## BiCaPd, thin (100)-oriented layer, about 11 Å thick, orientation given in the ordered crystal's axes, with antimony in place of the outermost bismuth
DFT (PBEsol) results
density of states within about 0.2 eV of the Fermi level: 0.417 states/eV per atom

## Al2B2Ru3 (Cmmm), silicon incorporated on the aluminum sublattice (Si_Al), 1-in-10 replacement
MACE-MPA-0 (machine-learned potential) results
substitution energy: 0.33 eV

## Cu3HfZr (Cmcm)
DFT (PBEsol) results
density of states within about 0.2 eV of the Fermi level: 0.647 states/eV per atom
shear modulus (Hill average): 48.09 GPa
Young's modulus (Hill average): 128.8 GPa
Poisson's ratio (Hill average): 0.339
longitudinal speed of sound in a polycrystal: 4.462 km/s
transverse speed of sound in a polycrystal: 2.203 km/s

## AlIn6PSb6 (P1), neutral aluminum on the antimony site (Al_Sb) (site 4 of 6), 28-atom simulation cell, with respect to the elemental phases
optB88-vdW results
remark: doubtful: it includes the strain energy of another functional's geometry
defect formation energy: 1.40 eV

## potassium manganese chloride (P4/mbm), (100) slab, slab thickness = 10.3 Å
BLYP results
remark: not the ground state; doubtful: it includes the strain energy of another functional's geometry
surface energy: 0.10 J/m2

## AgAuHg2S2 (P-1)
DFT-LDA results
remark: doubtful: it relaxed to a cell whose proportions differ from the given one's by over 8%
bulk modulus: 47 GPa

## AlCrHfRu (F-43m), (110) slab, slab thickness = 19.8 Å
HSE06 hybrid DFT results
remark: doubtful
net moment: 0.36 μB/atom

## Hf4Zr3N8 (C2/m), W substituting for Zr (site 2 of 2), 1 in 6
PET-MAD-S 1.6 (machine-learned potential) results
substitution energy: 3.72 eV

## ordered NaTa0.5Nb0.5Se1.5Te0.5 (Cm)
r2SCAN meta-GGA results
remark: doubtful
hole mass (harmonic mean over directions): 0.735 m_e

## Mg5ZnO6 (R32)
M05-2X results
calculated widest gap near the Fermi level: 7.856 eV
calculated gap between filled and empty levels: 7.856 eV

## Ga5AlP4As2 (Cm), (010) surface, 11.7 Å film
DFT-LDA results
electron affinity: 4.45 eV

## AlB2-type YB2 (P6/mmm), Pb substituting for Y, 1 in 8
DFT (PBEsol) results
density of states within about 0.4 eV of the Fermi level: 0.330 states/eV per atom